Computed values

an O vacancy near the interface of Al2O3 on Al0.25Ga0.75N(0001), 2.7 Å into the amorphous Al2O3 from interface 1, the Ga face, (0001), of Al0.25Ga0.75N against Al2O3, at a site bonded to 4 Al | HSE06 (remark: one site in one model; includes a wider rearrangement of the stack; not converged with the cell's size; a lower structure may be missing; this method missed its lab check) | +2/0 trap level above the Al0.25Ga0.75N valence band edge: 3.39 eV | (+2/0) charge transition level below the CBM of Al0.25Ga0.75N: 0.32 eV | (+2/0) charge transition level above the a-Al2O3 VBM: 3.83 eV | conduction band minimum of amorphous Al2O3 minus the (+2/0) charge transition level: 1.61 eV